DFT results

formula & space group & system & functional & hole effective mass m$_{h}$* harmonically averaged over directions [m_e] & strain energy [meV/atom] & average in-plane stress (tensile positive) [GPa] \\
\hline
rhombohedral InSbSe$_{3}$ & R3m & under biaxial strain of +1.5% in the (0001) plane & PBEsol+D3 & 0.266 & 3.175 & 1.319 \\
InGa2P3 & P3m1 & +1% biaxial strain in the (0001) plane & DFT (PBEsol) & 0.183 & 2.092 & 1.608 \\